[r2SCAN] vacancy-compensated Eu-doped Pca2₁ HfO₂, Eu on 12.5% of cation sites and vacancies on 3.12% of O sites, stress-free, one quasi-random Hf28Eu4O62 cell, lowest unconstrained path found for polarization reversal in 32 formula units (remark: not checked against measurements): barrier height for polarization switching = 45.5 meV per formula unit